DFT results

At the SevenNet-0 (machine-learned potential) level, Ge1 O1 Se1 in P3_1 shows a mixing enthalpy with respect to P3121 GeO2 and P3121 GeSe2 of 118.6 meV per atom.